Computed values

| formula | case | method | remark | quadrupole coupling C_Q of ¹¹⁵In [MHz] | field-gradient asymmetry η |
|---|---|---|---|---|---|
| amorphous InGaZnO4 (cooled at 3 K/ps) | In atom (bonded to 4 O and 1 H; to 5 O without the defect; 1.91 Å from the defect) at an O vacancy holding two H (charge 0; as two H on metals; the missing O was bonded to 2 In, 1 Ga and 1 Zn; nearest metals Ga at 1.7 Å, Zn at 2.0 Å, In at 2.2 Å, In at 2.6 Å and Zn at 3.3 Å) | DFT (r2SCAN) | such values missed their lab check, which had only other elements; a learned potential made the glass | 370 | 0.10 |